Calculated properties

1. cleavage of Si2H6* to 2 SiH3* on Si-terminated tetragonal MoSi2(112) at 6.5 nm⁻² Br precoverage, in-plane cell area 1.24 nm²: harmonic transition-state theory on r2SCAN+rVV10//rev-vdW-DF2 (remark: the same calculation in rev-vdW-DF2 missed its lab check on clean surfaces' barriers; the surface itself rearranges; the layer rearranges into a higher form than its reference, and a lower one may exist; the layer has a lower arrangement that the search missed; DFT didn't follow the whole path) log10(k_rev/s⁻¹) at 300 °C, per site at unit coverages -3.2
2. reaction ScI3* + SiCl3* → ScI2* + SiCl3I* on Sc/Si-terminated ScSi(010) (axes c < a < b): rev-vdW-DF2 (remark: this method missed its lab check; close to its periodic image, so may depend on the cell's size; only an estimate, as no saddle converged; a reactant or product has no intact minimum; further bonds break past the saddle) E_act vs. separately adsorbed reactants 0.65 eV
3. 4H-carborundum, Mg–Mg complex (Mg_{Si}–Mg_{Si}), Si(k) and Si(k) sites, total magnetization 2 μ_B (q = -2) and 1 μ_B (q = -3): r2SCAN meta-GGA (remark: the spin is unsure; the pair isn't bound at some charges; such values missed their lab check) reorganisation energy λ for q = -2, starting at the q = -3 equilibrium geometry 0.15 eV, Huang–Rhys factor S for relaxation in charge state -2 from the geometry of charge state -3 1.9, effective phonon energy at charge -2, -2/-3 configuration coordinate 52 meV, reorganisation energy λ for q = -3, starting at the q = -2 equilibrium geometry 0.17 eV, Huang–Rhys factor S for relaxation in charge state -3 from the geometry of charge state -2 2.2, effective phonon energy at charge -3, -2/-3 configuration coordinate 58 meV
4. an N dangling bond (backed by two Si) near the interface of Si3N4 on GaN(1-100), 1.5 Å into the amorphous Si3N4 from interface 1: HSE06 hybrid DFT (remark: one site in one model; this method missed its lab check) trap energy E_T − E_V for the 0/-1 transition, with respect to the a-Si3N4 valence band 1.65 eV, trap depth below the conduction band of amorphous Si3N4, 0/-1 transition 2.80 eV
5. o-hafnium(IV) oxide (Pca21), vacancy–H complex (V_{O}–H_{i}), charge -3, at a 3-fold site of O, C1 symmetry, local vibrational mode: the 2nd highest of 3: r2SCAN meta-GGA (remark: the structure may be metastable in r2SCAN) deuterium isotopic shift Δν in the harmonic approximation (D substituted for the defect H) -321.2 cm^-1, harmonic H/D frequency ratio with the defect's H replaced by D 1.368
6. glassy InGaZnO4, In atom (neighbours O at 2.09, 2.17, 2.25, 2.26 and 2.50 Å; nearest metal Zn at 3.22 Å; 2.15 Å from the defect) with the most spin in its sphere at an O vacancy with one H 4.1 Å away (charge 0; as H on metal; the missing O was bonded to 2 In, 1 Ga and 1 Zn; the metals nearest to the vacant site are In at 1.9 Å, In at 2.1 Å, Zn at 2.2 Å, Ga at 3.3 Å and Ga at 3.4 Å): r2SCAN meta-GGA (remark: a learned potential made the glass; it may ionize in a larger cell; this form is never the stable one in HSE06) s contribution to the local spin moment in the PAW sphere 0.115 electrons, p-orbital spin population in the atom's PAW sphere 0.075 electrons, d-orbital spin population in the atom's PAW sphere 0.005 electrons
7. ferroelectric Pca2_1 Hf0.5Zr0.5O2(001) film sandwiched between Mo(110) electrodes under short-circuit conditions, 8 cation planes thick, ordered alloy, bcc Mo strained to fit the film, abrupt single-domain model, polarization counted from cubic fluorite, with Ti in place of all the outermost cations at its top interface, at the bottom electrode: RPBE on r2SCAN+rVV10 geometries (remark: the same calculation in r2SCAN+rVV10 missed its lab check; includes any change in the interface's bonding) change in electron Schottky barrier height on polarization reversal (P away from minus toward the electrode) 0.02 eV
8. fluorinated MgO(111) with 13.1 bridging fluorine atoms per nm², after uptake of 4.4 HF per nm², surface area of 0.92 nm² per cell: r2SCAN+rVV10 (remark: a rebuilt layer, which a real surface needn't reach; from a provisional projection) mean ICOHP of the intact back bonds to F, O before the modification (lifted surface Mg bonded to 1 F of the added atoms) -1.32 eV, mean ICOHP of the intact back bonds to F, O after the modification (lifted surface Mg bonded to 1 F of the added atoms) -1.30 eV
9. gaseous MoCl5(NMe3), name: pentachloro(trimethylamine)molybdenum: G0W0@ωB97X-D3(BJ)//ωB97X-D3(BJ) (remark: not checked against measurements) IE of occupied level 7, numbered from the top with degenerate levels merged 11.2 eV, IE of occupied level 8, numbered from the top with degenerate levels merged 12.1 eV, IE of occupied level 9, numbered from the top with degenerate levels merged 12.4 eV, IE of occupied level 10, numbered from the top with degenerate levels merged 12.7 eV, IE of occupied level 11, numbered from the top with degenerate levels merged 13.2 eV, IE of occupied level 12, numbered from the top with degenerate levels merged 13.3 eV
10. Si at the Σ11 (332)[1-10] symmetric tilt grain boundary of fcc Al, most stable interstitial segregation site, A = 1.12 nm² per solute atom: r2SCAN meta-GGA (remark: this method missed its lab check) solute segregation energy, referenced to a substitutional site in bulk Al (negative values favour segregation) -0.13 eV
11. Si36F8O68 model of FSG (SiOF) containing 7 atom % F, reaction Si-O + HBr → Si-Br + H-O of one molecule with one Si-O bond, at one 1.59 Å bond picked as typical, with the attacked Si bonded to 1 F and 3 O, and the leaving O to 2 Si at an angle of 153° to the bond: r2SCAN on r2SCAN+rVV10 geometries (remark: not checked against measurements; the glass is a bond-switching model) energy of the pre-reaction complex relative to the gas-phase molecule and the bare glass 0.08 eV
12. gaseous Te(NH2)(NEt2), name: amido(diethylamido)tellurium: ωB97M-V//ωB97X-D3(BJ) proportion of Te 5p character in the vertically ionised molecular orbital 86 %, proportion of N 2p character in the vertically ionised molecular orbital 7 %, RMS radius of the orbital vacated by vertical ionization 1.7 Å